First-principles data

| Compound | Case | Theory | Remark | log base 10 of the number of barrier crossings per second per open site from the gas at 25 °C and 1 Torr | log base 10 of the number of barrier crossings per second per open site from the gas at 250 °C and 1 Torr | log base 10 of the number of barrier crossings per second per open site from the gas at 600 °C and 1 Torr | log10 of the rate constant in s⁻¹ for reaction from the adsorbed state at 25 °C | log10 of the rate constant in s⁻¹ for reaction from the adsorbed state at 250 °C | log10 of the rate constant in s⁻¹ for reaction from the adsorbed state at 600 °C |
|---|---|---|---|---|---|---|---|---|---|
| α-cristobalite SiO2 cut along the (101) plane and hydroxylated to 4.9 Q³ Si–OH groups per nm² | etch step (*NH)SiF(CH3)2 + HCl(g) → *NH2 + SiClF(CH3)2(g) (HCl breaking the last Si-N back bond), 1.63 nm² surface cell | transition-state theory on HSE06-D3(BJ)//r2SCAN+rVV10 | r2SCAN+rVV10 missed its lab check on barriers; a higher saddle may lie on the way; the saddle covers only a later part of the step | -3.1 | -1.0 | 0.2 | -1.8 | 4.1 | 7.2 |